Simulation summary

Compound, Space group, Functional, Remark, Mixing energy relative to ZrTiPd₂ and ZrHfPd₂ in the P4/mmm structure [meV/atom]
Zr3Hf2TiPd6, Cmmm, LDA, doubtful: it includes the strain energy of another functional's geometry, 2.971